Calculated properties

According to r²SCAN, Rh3GeB (space group P4/mbm, no. 127) has a density of states at the Fermi energy of 0.18 per eV per atom. At the r²SCAN level, Zn15Ru2Ca2 (space group R-3m, no. 166) shows a density of states at the Fermi energy of 0.37 per eV per atom. According to r²SCAN, La3Mg2Pd2Si4 (space group Immm) has an average Bader volume of La of 22.6 Å^3, an average Bader volume of Mg of 6.9 Å^3, an average Bader volume of Pd of 23.9 Å^3 and an average Bader volume of Si of 28.4 Å^3. According to r²SCAN, Ni12Y2Si7 (space group P-6, no. 174) has a L* of 75, a CIE a* of 2, a b* of 3 and a CIELAB chroma C* of 4. At the r²SCAN level, WCrRuPt (space group Pmmm) shows a (ρλ)_max (worst transport axis) of 14.8 ×10⁻¹⁶ Ω m². According to r²SCAN, Au8SnSb2 (space group P-1) has a D(E_F) with spin-orbit interaction of 0.37 per eV per atom. According to r²SCAN, ZnAgRhLa2 (space group P21/m, no. 11) has a ΔH_f of -0.51 eV/atom. At the r²SCAN level, Al4PbO7 (space group Pmn21, no. 31) shows an average electron effective mass of 0.66 m0. At the r²SCAN level, Ag2MgY2 (space group P4/mbm, no. 127) shows an imaginary part of the interband dielectric function at 3 eV of 6.9 and an imaginary part of the interband dielectric function at 5 eV of 5.4. According to r²SCAN, Au2Ag3Pd (space group P6/mmm, no. 191) has a ΔH_f of -0.01 eV/atom. At the r²SCAN level, PdAu15 (space group P-6m2) shows an ε_1 at 633 nm of -8.5 and an imaginary part of the dielectric function at 633 nm of 6.7. At the r²SCAN level, Ba2Au3Zn6 (space group P-62m) shows an imaginary part of the interband dielectric function at 3 eV of 8.0 and an imaginary part of the interband dielectric function at 5 eV of 4.8. At the r²SCAN level, ZrPt2Au (space group I4/mmm) (remark: metallic, and in good metals electrons carry most of the heat) shows a ratio of bulk to shear moduli (K/G) of 2.48, a P-wave velocity V_P of 4.43 km/s, a transverse speed of sound of 2.27 km/s, an average speed of sound of 2.54 km/s, a Θ_D of 295 K and a minimal lattice thermal conductivity (k_min) of 0.76 W/m·K. At the HSE level, Li2NbF6 (space group P-31m) shows a largest sphere-integrated Nb moment magnitude of 0.51 Bohr magnetons. According to r²SCAN, Ga4Ag2La3 (space group C2/m, no. 12) has an imaginary part of the interband dielectric function at 0.5 eV of 36, an imaginary part of the interband dielectric function at 0.75 eV of 22, an imaginary part of the interband dielectric function at 1 eV of 36, an imaginary part of the interband dielectric function at 1.25 eV of 37, an imaginary part of the interband dielectric function at 1.5 eV of 29 and an imaginary part of the interband dielectric function at 2 eV of 22. At the r²SCAN level, In2Y2La (space group Cmcm, no. 63) shows a ⟨q_Bader⟩(La) of 1.05 e, a ⟨q_Bader⟩(Y) of 1.05 e and a ⟨q_Bader⟩(In) of -1.51 e.